Calculated properties

GGA-PBEsol predicts that La2Y3Bi4Sb (Imm2) has a density of states within about 0.4 eV of the Fermi level of 0.198 states/eV per atom and an energy of mixing from La5Bi4Sb and Y5Bi4Sb in the Immm structure of 16.64 meV/atom.
GGA-PBEsol predicts that Ga2SnBi2 (I4/mmm) has a density of states within about 0.4 eV of the Fermi level of 0.532 states/eV per atom.
optB88-vdW predicts that the (10-11) facet of Co4Pd (R-3m) (4.4 Å thick) has a magnetic moment of 1.50 μB/atom.
DFT-LDA predicts that Mg at the Li position (MgLi) in LiCaSi2 (Pnma) (x_Mg = 25%) has a density of states within about 0.4 eV of the Fermi level of 0.262 states/eV per atom.
r2SCAN meta-GGA gives Li2ZnSnS4 (Pc) a lattice constant a of 6.393 Å, a lattice constant b of 6.732 Å and a lattice constant c of 10.21 Å.
r2SCAN meta-GGA predicts that the (0 1 0) facet of Ti3ZnAl (Cmcm) (10.3 Å thick) has a work function of 4.39 eV.
r2SCAN meta-GGA gives a neutral missing Ga atom (VGa) (next to 6 Ga, 3 Nb and 3 Zr) in Zr3NbGa2C2 (P3m1) (calculated in a cell of 32 atoms) a density of states within about 0.4 eV of the Fermi level of 0.420 states/eV per atom.
HSE06 hybrid DFT predicts that a neutral Al interstitial in Nb3Mo3Al2C4 (P3m1) (48-atom cell, from the pure elements) (remark: doubtful: it includes the strain energy of another functional's geometry) has a formation energy of 2.46 eV.
GGA-PBEsol predicts that Sr2HfSe4 (P2_1/m) has a formation energy of -1.63 eV/atom.
r2SCAN+rVV10 gives a sheet of MnCoNiSe3 (P21/m) (1 layer) (remark: doubtful) a work function of 5.18 eV.
MS-B86bl predicts that a sheet of AsNbO4 (P-1) (1 layer) has an ionization potential of 6.41 eV.
MS1 gives Nb2Fe3Al (P6_3/mmc) a density of states within about 0.4 eV of the Fermi level of 0.785 states/eV per atom, a spin polarisation near the Fermi level of 18.61 % and a largest spin moment on one atom of 1.767 μB.
GGA-PBEsol predicts that a (110) film of AgCu3 (thickness ≈ 8 Å, indexed as {100} in the underlying cubic cell) (remark: doubtful) has a density of states within about 0.2 eV of the Fermi level of 0.359 states/eV per atom.
r2SCAN meta-GGA gives CdGaBiTe (Cm) a volume of 33.6 Å³/atom.
r2SCAN+D3(BJ) predicts that Pb at the Sb position (PbSb) in stibioclaudetite (SbAsO3) (1 in every 8 substituted) has a net spin moment of the cell of 1 μB and a largest spin moment on one atom of 0.161 μB.
r2SCAN meta-GGA predicts that MnAu9Ag2 (P4/mmm) (remark: not the ground state) has a density of states within about 0.4 eV of the Fermi level of 0.307 states/eV per atom, a spin polarisation near the Fermi level of -11.51 % and a largest spin moment on one atom of 4.473 μB.